Within DFT (LDA), Au₃Ag₇Zn (space group P3, No. 143) (remark: doubtful) is found to have a N(E) within ~0.4 eV of EF of 0.244 states/eV per atom.